First-principles data

With a mean-field microkinetic model on optB88-vdW//rev-vdW-DF2 (worse than guessing on published processes), we obtain for an ABC thermal ALD cycle for Ru on Ru(0001) (A = Ru(dmbd)(CO)$_{3}$, B = O$_{3}$, C = H$_{2}$) (doses: 10 Pa for 2 s then 100 Pa for 10 s then 100 Pa for 10 s, with 5 s purges, dmbd: 2,3-dimethylbutadiene) (remark: this model missed its lab check; the model has no sink for the precursor's carbon, so any that stays limits growth) a lowest temperature of the ALD window (scanned from 50 to 400 °C) of 200 °C.